DFT results

ZnCd2S3 (Cmc21)
functional: PET-OMat-S+D3(BJ) (machine-learned potential)
energy of mixing from ZnS and CdS in the P63mc structure: 3.100 meV/atom